Computed values

compound  case  method  remark  result
Si(100)-(2×1) with one OH and one H coadsorbed on each dimer in a non-alternating arrangement along the row  surface Si atom (bonded to H and 2 Si, and to C of the adsorbate; 1.4 Å below the adsorbate-free surface's top heavy atom) beside reacted hexafluoroacetylacetone (enol) (inserted into a surface Si-Si bond), coverage 0.85 per nm²  PBEsol ΔSCF on r2SCAN+rVV10 geometries  its lab check passed, but had no case like this; other products may be lower  Si 2p3/2 binding energy (referenced to the vacuum level of the adsorbate-free surface, calibrated to one measured line) 104.31 eV; XPS chemical shift of Si 2p3/2 from the substrate component 0.60 eV
CH3-functionalized a-SiO2 with 4.1 Si-CH3 sites per nm²  surface Si atom (bonded to 3 O, and to O of the adsorbate; 1.5 Å below the adsorbate-free surface's top heavy atom) beside reacted O2 (turned into CH3O2 (with CH3 from the slab, on Si)), coverage 0.69 per nm²  r2SCAN ΔSCF on r2SCAN+rVV10 geometries  its lab check passed, but had no case like this; one small patch, and a learned potential made the glass; other products may be lower  Si 2p3/2 binding energy (referenced to the vacuum level of the adsorbate-free surface, calibrated to one measured line) 108.06 eV; XPS chemical shift of Si 2p3/2 from the substrate component -0.03 eV; initial-state component of the Si 2p3/2 binding energy shift with respect to the substrate line -0.11 eV; screening component of the substrate-referenced silicon 2p3/2 binding-energy shift 0.08 eV